DFT results

According to HSE06, a complex of an aluminum vacancy and a boron-for-aluminum substitution (VAl–BAl) in AlN (charge -1, spin 1, about C1 symmetry, nucleus: N with 3 Al at 1.87 Å, 3.49 Å from the atom with the most spin) has a ¹⁴N HFC principal value Aii (lowest in magnitude) of -3.14 MHz, a principal component of A(¹⁴N) with the second-largest magnitude of -3.41 MHz, a largest-magnitude principal component of the nitrogen-14 hyperfine interaction of 49.4 MHz and a core-polarization contribution to the ¹⁴N isotropic hyperfine coupling constant of -17.5 MHz.